Simulation summary

Compound, Symmetry, Theory, Remark, Result
Nb2Mg2O7, "C2/m, no. 12", MS1, -, hole effective mass (harmonic mean over directions) 1.545 m₀
PtZrHfSe6, "Cm, no. 8", r²SCAN+rVV10, -, hole effective mass (harmonic mean over directions) 0.487 m₀
Na8Se3O, "Pm-3m, no. 221", mBJ, doubtful, hole effective mass (harmonic mean over directions) 6.088 m₀
CsRbLi2Hg2S4, Cmm2, r²SCAN+D3(BJ)-ATM, doubtful, hole effective mass (harmonic mean over directions) 1.187 m₀
Y2MgSiO6, "R-3, no. 148", BEEF-vdW, doubtful, hole effective mass (harmonic mean over directions) 2.117 m₀
CsIF, "I4/mmm, no. 139", DFT-r2SCAN, -, hole effective mass (harmonic mean over directions) 1.524 m₀
MgCa2SrO4, "Cmmm, no. 65", DFT (LDA), -, hole effective mass (harmonic mean over directions) 0.832 m₀
AgMgCsSe2, "Cmme, no. 67", mBJ, doubtful, hole effective mass (harmonic mean over directions) 0.987 m₀
SnSr2Te3, "Immm, no. 71", DFT-r2SCAN, -, hole effective mass (harmonic mean over directions) 0.388 m₀
Ga3AlS2Se4, "Cm, no. 8", PBEsol+D3(BJ), -, hole effective mass (harmonic mean over directions) 0.442 m₀
C3ClN, "P21/m, no. 11", r²SCAN+D3(BJ), doubtful, hole effective mass (harmonic mean over directions) 1.518 m₀
La2CaBaO5, "Immm, no. 71", DFT-r2SCAN, doubtful, hole effective mass (harmonic mean over directions) 1.013 m₀
aluminum niobate, "I41md, no. 109", DFT-r2SCAN, -, hole effective mass (harmonic mean over directions) 1.741 m₀
Pb3ZnMg2Se3Te3, "P31m, no. 157", DFT-PBEsol, -, hole effective mass (harmonic mean over directions) 0.465 m₀; Hill shear modulus 14.29 GPa; Hill-averaged Young's modulus 38.25 GPa; Poisson's ratio (Voigt–Reuss–Hill average) 0.338; longitudinal wave velocity of the polycrystalline aggregate 3.062 km/s
ZnHgMg2Te2Se2, "Pmm2, no. 25", DFT (LDA), doubtful, hole effective mass (harmonic mean over directions) 0.236 m₀
AlZnSbTe, "R3m, no. 160", AK13, -, hole effective mass (harmonic mean over directions) 0.269 m₀